Simulation summary

TASK run on interstitial H near the interface of amorphous Al2O3 on SnO(001), 0.0 Å into SnO from interface 1, bonded to 1 O in charge state +1 and to 1 Sn in charge state -1 (remark: one site in one model; includes a wider rearrangement of the stack; the same calculation in HSE06 missed its lab check) finished: (+1/-1) charge transition level above the VBM of SnO = 0.38 eV